Simulation summary

r2SCAN+rVV10 run on GeTe2 (space group P-3m1) finished: formation energy = 0.05 eV per atom
r2SCAN+U run on spinel ZnFe2O4 (space group Fd-3m) finished: calculated least direct gap = 1.91 eV; vs measured: smallest direct gap = 2.33 eV (spinel, ceramic, optical, partially inverted spinel, diffuse reflectance)
r2SCAN run on lithium tungsten oxide (Li3WO4) (space group P2/c) finished: density = 6.28 g/cm³, energy above competing phases = 92 meV/atom, cohesive energy = 5.26 eV/atom
AFQMC on cohesion (with the RPA's size correction) run on sodium thallium fluoride (NaTl3F6) (space group Fm-3m) finished: cohesive energy by AFQMC = 3.48 eV per atom, share of the cohesive energy that comes from correlation = 38 %
r2SCAN run on potassium lithium titanium fluoride (KLiTiF6) (space group P312) finished: shear modulus = 15 GPa, Young's modulus = 38 GPa
r2SCAN run on barium indium carbide (BaIn2C2) (space group P-3m1) finished: shear modulus = 64 GPa, Young's modulus = 154 GPa
r2SCAN run on rhombohedral YOF finished: magnetic moment = 0.00 μB per atom
r2SCAN run on intermetallic TbPt3Zn2 (space group P63/mmc) (remark: 4f moments left out) finished: magnetic moment = 0.00 μB per atom